DFT results

Within r2SCAN meta-GGA, ScIr2 (space group #194) is found to have a theoretical band-gap energy of 0.0 eV. Experiment gives ScIr2 (phase not stated) a band gap of 0 eV (a metal, no gap).
Within r2SCAN meta-GGA, SrBiUO2 (space group I4mm) is found to have a theoretical band-gap energy of 0.0 eV.
Within r2SCAN meta-GGA, Y6AgGe2 (space group P-62m) is found to have a theoretical band-gap energy of 0.0 eV.
Within r2SCAN meta-GGA, Ca2Zn10Al (space group #58) is found to have a theoretical band-gap energy of 0.0 eV.